Computed values

tetragonal B1 Cs1 N2 Na2 (I4/mmm)
functional: PET-MAD-S 1.6 (machine-learned potential)
remark: without LO-TO splitting
highest-frequency Γ mode without LO–TO splitting: 1636 cm⁻¹

orthorhombic As1 Ga2 O8 Ta1 (Cmmm)
functional: GGA-PBEsol
remark: without LO-TO splitting
highest-frequency Γ mode without LO–TO splitting: 853 cm⁻¹